Crystal & Space group & Case & Theory & Remark & Surface formation energy [J/m²] \\
\hline
ScBi3Se6 & P2_1/m, #11 & (010) surface plane, 6.0 Å slab & hybrid DFT (HSE06) & doubtful: it includes the strain energy of another functional's geometry & 0.4 \\